DFT results

Crystal, Symmetry, System, Method, Remark, Defect formation energy [eV]
trigonal HfSSe, P3̄m1, "neutral Se-site vacancy (V_Se), 24-atom simulation cell, with respect to the elemental phases", r2SCAN+D3(BJ), doubtful, 4.07
GaAlS3, P-1, "neutral Ga vacancy, 30-atom cell, from the pure elements", DFT-PBE, -, 3.67
trigonal InGaAl₂Sb₄, P3m1, "neutral In-site vacancy (V_In), 32-atom simulation cell, with respect to the elemental phases", PET-OMat-S (machine-learned potential), -, 1.84
BaSrTi2O6, R3m, "neutral Sr vacancy, 40-atom cell, from the pure elements", DFT-PBE, doubtful: it includes the strain energy of another functional's geometry, 8.22
Co2NiSi6, C2/m, "neutral Co vacancy, 36-atom cell, from the pure elements", DFT-PBEsol, -, 2.75
orthorhombic ordered Ta₀.₇₅Nb₀.₂₅C, Cmmm, "neutral Ta-site vacancy (V_Ta) (site 1 of 2), 32-atom simulation cell, with respect to the elemental phases", DFT-PBEsol, doubtful: it includes the strain energy of another functional's geometry, 4.90
trigonal PdTeSe, P3m1, "neutral Pd antisite on the Se site (Pd_Se), 27-atom simulation cell, with respect to the elemental phases", DFT-PBE, doubtful, 0.31
Pt6Ge2Si, P31m, "neutral Pt-on-Ge antisite, 27-atom cell, from the pure elements", SevenNet-l3i5 (machine-learned potential), -, 0.94
Sc2GaAlN4, I-4, "neutral Ga vacancy, 32-atom cell, from the pure elements", SevenNet-0+D3(BJ) (machine-learned potential), -, 7.17
monoclinic TaTi₂SnSe₈, P2/m, "neutral Se-site vacancy (V_Se) (site 3 of 4), 24-atom simulation cell, with respect to the elemental phases", optB88-vdW, doubtful: it includes the strain energy of another functional's geometry, 2.87
hexagonal ordered AlSe₀.₅S₀.₅, P6̄m2, "neutral S-site vacancy (V_S), +1.5% biaxial epitaxial strain on (0001) (ordered-phase indexing), 32-atom simulation cell, elemental phases as reference", PBE+D3, doubtful: it includes the strain energy of another functional's geometry, 3.94
SnSi3, Cmcm, "neutral Si vacancy (next to 2 Si and 2 Sn), 32-atom cell, Si-rich", PET-MAD-S 1.6 (machine-learned potential), -, 2.36
Sr4HgCdGe2, R-3m, "neutral Sr vacancy (next to 3 Cd, 4 Ge and 1 Hg), 32-atom cell, from the pure elements", MACE-MPA-0+D3(BJ) (machine-learned potential), -, 1.68
monoclinic GaAl₅As₆, Cm, "neutral H interstitial (Hᵢ), 36-atom simulation cell, with respect to the elemental phases", DFT (LDA), doubtful: it includes the strain energy of another functional's geometry, 1.40
rhombohedral LaYAl₂O₆, R32, "neutral Y-site vacancy (V_Y), 40-atom simulation cell, with respect to the elemental phases", DFT-PBE, doubtful: it includes the strain energy of another functional's geometry, 11.89
rhombohedral Bi₂FeAlO₆, R3, "neutral Fe antisite on the Al site (Fe_Al), 40-atom simulation cell, with respect to the elemental phases", DFT-PBEsol, not the ground state, 4.47
orthorhombic SnGe₂SiO₈, Pmmm, "neutral Sn antisite on the Ge site (Sn_Ge) (site 2 of 2), 36-atom simulation cell, with respect to the elemental phases", DFT-PBE, -, 0.72
Cu2O, Cmme, "neutral Li interstitial, under +2.4% of biaxial strain in the (110) plane, 24-atom cell, O-rich", DFT-PBE, -, 0.09
trigonal ZrHfS₂Se₂, P3̄m1, "neutral S antisite on the Se site (S_Se), 24-atom simulation cell, with respect to the elemental phases", PBE+D3(BJ), -, -0.57
tetragonal ThSiS, I4/mmm, "neutral Si-site vacancy (V_Si), 30-atom simulation cell, with respect to the elemental phases", DFT-PBEsol, doubtful, 1.71
tetragonal Sr₂RuNbO₆, I4/m, "neutral O-site vacancy (V_O) (6-fold site), 30-atom simulation cell, with respect to the elemental phases", DFT (r2SCAN), doubtful: it includes the strain energy of another functional's geometry, 5.12
monoclinic GeSi₂, Cm, "neutral Li interstitial (Liᵢ), Ge-rich limit, 36-atom supercell", MACE-MPA-0 (machine-learned potential), -, 0.11
trigonal NaS (sodium disulfide), P31m, "neutral S-site vacancy (V_S) (site 2 of 2), S-rich limit, 36-atom supercell", MACE-MPA-0+D3(BJ) (machine-learned potential), -, 0.99
monoclinic ScGaAl₂N₄, Pm, "neutral Al-site vacancy (V_Al) (site 2 of 2), 32-atom simulation cell, with respect to the elemental phases", MACE-MPA-0 (machine-learned potential), -, 6.83
tetragonal SrPd₂Ge₂, I4/mmm, "neutral Pd-site vacancy (V_Pd), 25-atom simulation cell, with respect to the elemental phases", LAK, doubtful: it includes the strain energy of another functional's geometry, 1.43
Mo2Se3Te, P3m1, "neutral Se vacancy (site 3 of 3), 24-atom cell, from the pure elements", PBE+D3(BJ), -, 3.24
trigonal Al₄TeSe₂S, P3m1, "neutral Te-site vacancy (V_Te), 32-atom simulation cell, with respect to the elemental phases", LAK, doubtful: it includes the strain energy of another functional's geometry, 1.56
orthorhombic Li₄TiO₄ (lithium orthotitanate), Cmcm, "neutral O-site vacancy (V_O) (site 2 of 2), 36-atom simulation cell, with respect to the elemental phases", SevenNet-0 (machine-learned potential), -, 6.36
rhombohedral ordered Mg₀.₅Zn₀.₅Te, R3m, "neutral Te antisite on the Zn site (Te_Zn) (site 2 of 2), 32-atom simulation cell, with respect to the elemental phases", r2SCAN+D3(BJ), doubtful: it includes the strain energy of another functional's geometry, 2.61
Sn2GeSe6, C2/m, "neutral Ge-on-Sn antisite, 27-atom cell, from the pure elements", PBE+D3(BJ), -, 0.72
hexagonal TaWTe₄, P6̄m2, "neutral Ta-site vacancy (V_Ta), 24-atom simulation cell, with respect to the elemental phases", rev-vdW-DF2, -, 1.95
ScIn2GaO6, R3, "neutral In-on-Sc antisite, 40-atom cell, from the pure elements", MACE-MPA-0 (machine-learned potential), -, 4.76